DFT (r2SCAN) run on monoclinic Hf₂CoNiSi₄ (space group Pm, #6) finished: Hf-site bond length averaged over the 16 nearest neighbours = 2.990 Å